First-principles data

## C7H3Li2NO4 (C2/c)
r²SCAN+rVV10 results
distance between the nearest carbon and hydrogen atoms: 1.08 Å
distance between the nearest carbon and oxygen atoms: 1.24 Å
distance between the nearest carbon and nitrogen atoms: 1.34 Å
shortest C–C distance: 1.39 Å
distance between the nearest lithium and oxygen atoms: 1.87 Å

## NaCuZr2Se5 (Cmcm)
DFT-r2SCAN results
distance between the nearest copper and selenium atoms: 2.40 Å
distance between the nearest zirconium and selenium atoms: 2.69 Å
distance between the nearest sodium and selenium atoms: 3.07 Å